Simulation summary

Compound & Space group & Case & Functional & Remark & Result \\
\hline
Al3Ga2ScN6 & P3m1 & neutral Va(N) (site 6 of 6), 36-atom cell & r²SCAN & - & mean radial displacement of the defect's first coordination shell (positive outward) -0.061 Å; largest displacement of a host atom 0.085 Å \\
Zr2O & P312 & neutral Va(O) (site 1 of 5), 36-atom cell & r²SCAN & - & D(E) averaged from about 0.4 eV below to about 0.4 eV above E_F 0.403 states/eV per atom \\
AlGa2B2As5 & R3m & (11-20)-oriented surface, 7.5 Å film & HSEsol & - & calculated direct gap E_g,dir 1.725 eV \\
VMo & Pm-3m & Nb substituting for V, 1 in 16 & PBEsol & - & D(E) averaged from about 0.4 eV below to about 0.4 eV above E_F 0.788 states/eV per atom \\
Sn3Au2In2 & I4mm & Hg(In) (12-fold site), 1 in 10 & HSE06 & - & D(E) averaged from about 0.4 eV below to about 0.4 eV above E_F 0.344 states/eV per atom \\
HgTl2SiTe4 & I-42m & (001)-oriented surface, 7.0 Å film & HISS & doubtful & WF 5.42 eV \\
AuPd2Zr2 & Cmcm & (001)-oriented surface, 4.9 Å film & BEEF-vdW & - & D(E) averaged from about 0.2 eV below to about 0.2 eV above E_F 0.925 states/eV per atom \\
Rh5V & - & (010)-cut slab, about 11 Å thick, with Pd for the outermost Rh & HSE06 & - & calculated bandgap 0.00 eV \\
NbMnRuIr & F-43m & (110) surface, 6.5 Å film & PBEsol & - & surface energy γ 2.48 J m⁻² \\
iron(III) oxide (Fe2O3) & - & (100)-cut slab, about 10 Å thick, with V for the outermost Fe & r²SCAN & - & magnetization M 1.33 μB per atom \\
HgAgAu5Pd2 & Cm & - & r²SCAN & - & E_f -0.08 eV/atom \\
La2Au4Al3Si & P-4m2 & Pd substituting for Au (site 1 of 3), 1 in 16 & HSE06 & - & D(E) averaged from about 0.4 eV below to about 0.4 eV above E_F 0.410 states/eV per atom \\
ScSe2 & P-1 & 2D form, 2 layers & r²SCAN & - & ionization potential 6.34 eV \\
In2Mg3Ge3N8 & P-4 & Na(Mg) (site 1 of 2), 1 in 6 & PET-OMat-S (machine-learned potential) & - & ΔE_sub 2.80 eV \\
Sn3ZnMg4 & P4/mmm & (110)-oriented surface, 6.8 Å film & r²SCAN & - & average nearest-neighbour interatomic distance 2.966 Å; slab thickness between the outermost nuclei 5.004 Å; closest atom–atom distance 2.746 Å \\
BiZr & P4/nmm & (001)-oriented surface, 18.8 Å film & r²SCAN & - & surface energy γ 0.18 J m⁻² \\